{"formula": "DyCu3S3", "sg": "No. 148", "xc": "r²SCAN shifted to the HSE06 gap", "real part of the refractive index at 589 nm with the electric field perpendicular to c": 3.07, "n (E ∥ c, λ = 589 nm)": 3.29}